## tantalum disulphide [R-3m, no. 166], Ta-site Ru (Ru_{Ta}), 1 out of 8
rVV10 results
substitution energy E_sub: 1.2 eV

## Zn4Sc3Si2(10-10) [P-62m, no. 189], 22.2-Å-thick slab
r²SCAN results
calculated E_g: 0.0 eV

## CaRbBrI2 [P2_1/m, no. 11]
GAM results
electron effective mass: 0.35 m_e

## In2Ga3AsSb4 [Cm], neutral Sb-on-Ga antisite (site 2 of 3), 30-atom cell, from the pure elements
HSE06 results
remark: doubtful: it includes the strain energy of another functional's geometry
formation enthalpy: 2.1 eV

## PtCo2(001) [I4_1/amd, no. 141], 5.5-Å-thick slab
r²SCAN results
work function: 5.0 eV

## NiMg2Br6 [C2/m, no. 12]
r2SCAN+D3(BJ) results
formation energy: -1.6 eV atom⁻¹

## PtAu8Ag6 [R-3]
EAM (force field) results
elastic stiffness coefficient c44: 17.60 GPa
Poisson's ratio from the Hill-averaged bulk and shear moduli: 0.426
polycrystalline longitudinal elastic wave velocity v_l: 3.212 km/s
v_t (polycrystal): 1.155 km/s
θ_D^el: 151.6 K

## Zr2Hf2S3Se5 [P1, no. 1], neutral Zr-on-Hf antisite (Zr_{Hf}) (next to 6 Se), 24-atom host supercell
r2SCAN+D3(BJ) results
average nearest-neighbor outward relaxation at the defect site: 0.018 angstrom
max. displacement of host atoms: 0.019 angstrom

## GaNiTa(11-20) [P-6m2, no. 187], 10.3-Å-thick slab
PET-OMat-S (machine-learned potential) results
E_surf: 2.0 J/m²

## Pt2ZrSi2 [P4/nmm, no. 129]
r2SCAN-L results
remark: doubtful: it includes the strain energy of another functional's geometry
formation energy: -0.8 eV atom⁻¹

## Mg4Be2TeSe2S3 [Cm, no. 8]
r²SCAN results
mean atomic volume: 22 Å3/atom

## Mo7Nb [P4/mmm, no. 123], Mo-site Ti (Ti_{Mo}) (site 1 of 4), 1 out of 28
r²SCAN results
lattice parameter a: 4.477 angstrom
lattice parameter c: 6.334 angstrom
average distance from the impurity site to the 8 nearest atoms: 2.749 angstrom
volume change per atom: -0.064 %